Simulation summary

| formula | symmetry | functional | remark | E_f [eV/atom] |
|---|---|---|---|---|
| TaNbVN3 | P-6 | revTPSS | doubtful: it includes the strain energy of another functional's geometry | -1.10 |